Computed values

According to DFT (r2SCAN), V2AuAl (I4/mmm) has a plasma frequency of 4.07 eV, an rms band velocity at the Fermi level of 4.33 ×10⁵ m/s, a ρλ of 14.2 ×10⁻¹⁶ Ω m², an ωp,min of 3.66 eV, a maximum plasma frequency of 4.26 eV and a ρλ along the most favorable axis of 12.5 ×10⁻¹⁶ Ω m².
At the DFT (r2SCAN) level, Ni7Cu3 (C2/m) shows a plasma frequency of 5.73 eV, an rms band velocity at the Fermi level of 4.25 ×10⁵ m/s, a ρλ of 8.25 ×10⁻¹⁶ Ω m², an ωp,min of 5.47 eV, a maximum plasma frequency of 6.03 eV and a ρλ along the most favorable axis of 7.26 ×10⁻¹⁶ Ω m².